First-principles data

Crystal & Space group & Case & Theory & Electron affinity [eV] \\
\hline
Ca4AsSbO & I4mm & (100) surface, 9.1 Å film & PBE & 2.40 \\